We ran GGA-PBEsol on the point defect Ni_Mn in Mn-Al compound MnAl (space group P4/mmm) (6.25% Ni doping) and found that its near-Fermi-level density of states (DOS, window half-width ≈ 0.4 eV) is 0.607 states/eV per atom, its spin polarization near the Fermi level is -40.76 %, its net spin magnetic moment per cell is 33 μB and its highest spin magnetic moment among all atomic sites is 2.336 μB.